{"formula": "a-InGaZnO₄ (cooling rate 3 K/ps)", "case": "O atom (bonded to 1 In, 1 Ga and 1 Zn; 3.44 Å from the defect) at interstitial H (charge -1; as a hydroxyl; nearest metals Ga at 2.4 Å, In at 2.5 Å, In at 2.8 Å, In at 3.2 Å and Zn at 3.3 Å)", "xc": "r²SCAN", "remark": "not checked against measurements; a learned potential made the glass; it may ionize in a larger cell; metals trap two of the electrons, and in HSE06 such forms are almost never as stable as charge +1; includes a lasting rearrangement of the glass; without the cell's charged background, about 0.2 eV higher per unit of positive charge; with the core hole its sign may differ", "initial-state ΔBE(O 1s) vs. the O mean in the defect-free film [eV]": -0.30, "initial-state contribution to the O 1s binding energy shift, referenced to the same atom with no defect present [eV]": 0.26}